DFT results

RPA@r2SCAN predicts that CaCo2SiGe [I4mm] has a formation enthalpy of -0.4 eV atom⁻¹.

LDA predicts that ordered Cu2Sn0.5Ge0.5STe2 [Pmn2_1] (2 + 2 superlattice) (remark: doubtful: it includes the strain energy of another functional's geometry) has a formation enthalpy of -0.2 eV atom⁻¹.

mBEEF gives Eu2Li2Te2HF [P2_1/m] (2 + 2 superlattice) (remark: doubtful: it includes the strain energy of another functional's geometry) a formation enthalpy of -1.8 eV atom⁻¹.

HSE06 gives YGaCO [P6_3mc] a formation enthalpy of -1.5 eV atom⁻¹.

GGA-PBEsol gives CdTeSe2 [C2/m] a formation enthalpy of -0.2 eV atom⁻¹.

PET-OMat-S (machine-learned potential) predicts that Mg2YSiGe [Cmmm] (1 + 1 superlattice) has a formation enthalpy of -0.4 eV atom⁻¹.

MS1 gives FeCoNi2 [P4/mmm] a formation enthalpy of -0.2 eV atom⁻¹.

GGA-PBEsol gives Ti2TaVN2 [P4mm] a formation enthalpy of -1.3 eV atom⁻¹.